Computed values

Q: What does r2SCAN, with independent particles give for CaRe4B4 (P4_2/n)?
A: The imaginary refractive index k of the film at 193 nm is 2.09, the n_film(193 nm) is 1.96 and the thickness for OD 3 at 193 nm is 51 nm.

Task: estimate the r2SCAN result for TaAu (P4/nmm) (remark: the magnetic order is undecided).
Answer: magnetic moment per atom 0.00 μB per atom

Q: What does r2SCAN give for a (010)-oriented surface of NaZnSnSb (P2_12_12_1) (remark: perhaps lowered by a distortion)?
A: The γ_surf is 0.49 J/m².

Q: What does Boltzmann equation in PET-MAD, on a structure that the potential relaxed and DFT didn't give for AgInTe2 (I-42d) (temperature: 300)?
A: The proportion of lattice thermal conductivity due to interband phonon tunnelling at 300 K (Boltzmann transport, machine-learned interatomic potential) is 5.31 %, the 4ph share of the total scattering rate of heat-carrying phonons at 300 K (phonon BTE with an ML potential) is 32.5 %, the cutoff MFP giving half of the total lattice thermal conductivity at 300 K by the BTE with a machine-learned force field is 109.7 nm, the lattice thermal conductivity κ_a at 300 K (Boltzmann transport, ML potential) is 1.68 W m-1 K-1, the lattice thermal conductivity along the b axis at 300 K from the Boltzmann transport equation with a machine-learning potential is 1.68 W m-1 K-1 and the lattice contribution to the c-axis thermal conductivity at 300 K from Boltzmann transport theory with a machine learning potential (MLP) is 1.80 W m-1 K-1.
In the lab, it shows a thermal conductivity of 0.8 W/(m K) (chalcopyrite, polycrystal, total thermal conductivity).

Task: estimate the r2SCAN result for NaCuSb2 (Pna21) (temperature: 300).
Answer: lattice thermal conductivity along [001] at 300 K obtained by solving the BTE with r2SCAN force constants 1.21 W m-1 K-1

Q: What does r2SCAN+rVV10 give for AsTe2 (C2)?
A: The mean atomic volume is 29.0 Å3/atom.

Q: What does r2SCAN, of the electrons alone, at long wavelengths give for Ba2Ti2GeO8 (Cmm2)?
A: The birefringence is 0.054 and the real part of the refractive index is 1.851.

Q: What does r2SCAN give for MnCu7 (C2/m) (remark: the magnetic order is undecided)?
A: The magnetic moment per atom is 0.51 μB per atom.